Calculated properties

Formula; Case; Functional; Remark; Result
InMo on amorphous SiO2; -; r2SCAN with HSE06 band edges; "a learned potential made the glass; doubtful"; hole injection barrier 4.994 eV
β-Al1.5In0.25Ga0.25O3/β-AlxIn1−xGaO3 (x = 0.75) heterostructure on β-Ga2O3(010); -; a dielectric-dependent hybrid+SOC; this method failed a lab check: barrier for holes; ΔEv (first layer relative to the second layer) -0.170 eV
carbon replacing silicon at the interface between IrSi(001) and Si(111); 1.3×10¹⁴ per cm²; DFT (r2SCAN); "another sort of site lies lower; the contact is strongly strained; an idealized interface; this method failed its lab check"; energy at the Si site in bulk IrSi relative to the main interface site 3.21 eV
zinc-blende BN(110) on HfSiO4(110); -; r2SCAN+rVV10 with HSE06 band edges; -; "ΔEv (film relative to the substrate) 2.96 eV; ΔEc (film relative to the substrate) 1.46 eV"
Cr(110)/NiSi(111) (MnP type); -; r2SCAN+rVV10; -; vertical distance across the interface 1.79 Å
C substituting for Si at the type-A NiSi2(111)/Si(111) interface; 1.95×10¹⁴ per cm²; DFT (r2SCAN); "another sort of site lies lower; a lone dopant may differ; an idealized interface; this method failed its lab check"; "relative energy when substituting for Si in the bulk-like region of Si (main interface site = 0) 0.12 eV; energy change on moving the solute from the main interface site to a substitutional site in the 6th Si atomic layer 0.11 eV; energy at the substitutional site in the third Si atomic layer relative to the main interface site 0.12 eV; E(Si site, 2nd atomic layer of Si) − E(main interface site) 0.00 eV; total energy with the impurity replacing Si in the first atomic layer of Si minus that with it at the main interface site 0.08 eV; energy at the Ni site in bulk NiSi2 relative to the main interface site 1.64 eV"
Fe2B(101) contact on La2O2Se(01-11); -; r2SCAN+rVV10 with HSE06 band edges; this method failed a lab check: a barrier's change between two metals on one substrate; "electron injection barrier 1.29 eV; hole injection barrier 1.97 eV"
Rh contact on GaN(10-10); -; DFT (r2SCAN); -; interface energy per unit area 2.09 J m⁻²
VRh3 on Si(111); -; r2SCAN with HSE06 band edges; this method failed its lab check; "electron injection barrier 0.72 eV; hole injection barrier 0.40 eV"
W(110)/WO2(100) (tugarinovite type); -; r2SCAN+rVV10; -; "separation work 2.89 J m⁻²; metal–substrate work of adhesion Wa (not exceeding 2σ_metal) 2.89 J m⁻²; Young contact angle θY 105 degrees; vertical distance across the interface 1.81 Å"
interfacial Te_Ge or Te_Si defect in the Si0.5Ge0.5/Si(111) heterostructure; 1.95×10¹⁴ per cm²; DFT (r2SCAN); the alloy is an ordered stand-in; "relative energy when substituting for Si in the bulk-like region of Si (main interface site = 0) 0.04 eV; energy change on moving the solute from the main interface site to a substitutional site in the 6th Si atomic layer 0.04 eV; energy at the substitutional site in the third Si atomic layer relative to the main interface site 0.04 eV; E(Si site, 2nd atomic layer of Si) − E(main interface site) 0.00 eV; total energy with the impurity replacing Si in the first atomic layer of Si minus that with it at the main interface site 0.05 eV; energy at the Ge site in bulk Si0.5Ge0.5 relative to the main interface site 0.13 eV"
ZnCr2O4(100) on ScF3(100); -; r2SCAN+rVV10 with HSE06 band edges; -; "ΔEv (film relative to the substrate) 3.39 eV; ΔEc (film relative to the substrate) -1.15 eV"
InAs1−xPx (x = 0.8125)/InP heterostructure on InP(110); -; HSE06+SOC; -; "ΔEc (second layer relative to the first layer) 0.061 eV; ΔEv (first layer relative to the second layer) 0.142 eV; theoretical energy gap of the first layer 1.180 eV; theoretical energy gap of the second layer 1.384 eV"
Ga(010)/YB6(111) (calcium hexaboride type); -; r2SCAN+rVV10; -; "separation work 1.36 J m⁻²; metal–substrate work of adhesion Wa (not exceeding 2σ_metal) 1.36 J m⁻²; Young contact angle θY 88 degrees; vertical distance across the interface 1.82 Å"
Sc3CoC4 contact on 6H-SiC(000-1); -; r2SCAN with HSE06 band edges; this method failed its lab check; "electron injection barrier 0.83 eV; hole injection barrier 2.08 eV"
P-3m1 CaZn2As2(0001) on F-43m BeSe(110); -; r2SCAN+rVV10; -; "ideal work of separation (W_sep) 0.44 J m⁻²; minimum interfacial distance 2.44 Å; interfacial dipole shift -0.29 eV"
ScF3(110)/CdO(100) interface; -; r2SCAN+rVV10; -; "ideal work of separation (W_sep) 0.95 J m⁻²; minimum interfacial distance 2.14 Å; interfacial dipole shift 3.55 eV"
Sc5Si3 contact on Si(111), with La segregation; -; r2SCAN with HSE06 band edges; this method failed its lab check; "electron injection barrier 0.71 eV; hole injection barrier 0.41 eV"
AgGaS2(101) on ZnSnP2(100); -; r2SCAN+rVV10 with HSE06 band edges; -; "ΔEv (film relative to the substrate) -0.32 eV; ΔEc (film relative to the substrate) 0.24 eV"
Si in place of Ga at the interface of Pd(001) on GaN(0001); 1.42×10¹⁴ per cm²; DFT (r2SCAN); "the reference site may not be converged; a lone dopant may differ; an idealized interface; this method failed its lab check on Si and Ge"; energy of segregation to the interface from within GaN -1.32 eV
monoclinic MoO2(010)/Ti2AlN(0001) interface; -; r2SCAN+rVV10; -; "ideal work of separation (W_sep) 4.31 J m⁻²; minimum interfacial distance 1.87 Å; CPD 1.36 eV"
MoB contact on SiGe(100); -; DFT (r2SCAN); -; interface energy per unit area 1.80 J m⁻²
a-Ba2In2O5–4H-SiC interface; -; DFT (r2SCAN); a learned potential made the glass; "ρ (insulator) 5.607 g/cc; electronic dielectric constant of the gate insulator 3.683"
GaAs/In0.3125Al0.6875As0.1875P0.8125 heterostructure on GaAs(001); -; HSE06+SOC; -; "ΔEc (second layer relative to the first layer) 0.068 eV; ΔEv (first layer relative to the second layer) 0.691 eV; theoretical energy gap of the first layer 1.304 eV; theoretical energy gap of the second layer 2.064 eV"
Mo(100) contact on GaF3(01-12); -; r2SCAN+rVV10 with HSE06 band edges; this method failed a lab check: a barrier's change between two metals on one substrate; "electron injection barrier 1.75 eV; hole injection barrier 6.02 eV"
Mo(110)/MgF2(101) (rutile type); -; r2SCAN+rVV10; this method failed a lab check: a work of adhesion's change between two substrates; "separation work 0.82 J m⁻²; metal–substrate work of adhesion Wa (not exceeding 2σ_metal) 0.82 J m⁻²; Young contact angle θY 139 degrees"
YxBi1−xScO3 (x = 0.5)/CaxPb1−xHfO3 (x = 0.5) heterostructure on Y0.5Bi0.5ScO3(001); -; a dielectric-dependent hybrid+SOC; -; "ΔEv (first layer relative to the second layer) -0.131 eV; theoretical energy gap of the first layer 4.198 eV; theoretical energy gap of the second layer 4.321 eV"
NaCl(100) on PbSe(100); -; r2SCAN+rVV10 with HSE06 band edges; -; ΔEv (film relative to the substrate) -3.36 eV
bilayer with MoTeSe on top of PtSeTe; -; r2SCAN+rVV10 with HSE06 band edges; this method failed a lab check: barrier for holes; ΔEv (bottom layer relative to the top layer) 0.849 eV
MgGeP2(100) on MgGeAs2(100), coincidence cell 3; -; r2SCAN+rVV10 with HSE06 band edges; not checked against measurements; "ΔEv (film relative to the substrate) -0.49 eV; ΔEc (film relative to the substrate) 0.09 eV"
Cu(111)/KBr(110) (rock salt type); -; r2SCAN+rVV10; this method failed a lab check: a work of adhesion's change between two substrates; "separation work 0.48 J m⁻²; metal–substrate work of adhesion Wa (not exceeding 2σ_metal) 0.48 J m⁻²; Young contact angle θY 138 degrees"
a-La0.7Ta0.3O1.8–Ge interface; -; r2SCAN with hybrid band edges; "a learned potential made the glass; this method failed its lab check"; "conduction-edge offset (insulator minus the semiconductor) 2.734 eV; valence-edge offset (barrier for holes from the semiconductor into the insulator) 2.319 eV"